First-principles data

Crystal	Symmetry	Method	Bulk modulus [GPa]
Co4Rh	I4/m	DFT-r2SCAN	210
Ti₂AuSn	P4/mmm, tetragonal	DFT-r2SCAN	128
ScHfZn₂	P4/mmm, tetragonal	DFT-r2SCAN	101
DyPdGa₂	Cmcm, orthorhombic	DFT-r2SCAN	109
CaSb₃Se₆	P2₁/m, monoclinic	r2SCAN+rVV10	34
LaRhP₂	R-3m, rhombohedral	DFT-r2SCAN	128
YRh₃Ga₂	P6/mmm, hexagonal	DFT-r2SCAN	162
Ta₃VMn₂	P4/mmm, tetragonal	DFT-r2SCAN	212
Y₃PtGa₃Si₂	P-62m, hexagonal	DFT-r2SCAN	95
La₄Pt₂In₅	P2/m, monoclinic	DFT-r2SCAN	60
WNi₉Ga₂	P4/mmm, tetragonal	DFT-r2SCAN	223
CuAlCl4	P-42c	DFT-r2SCAN	15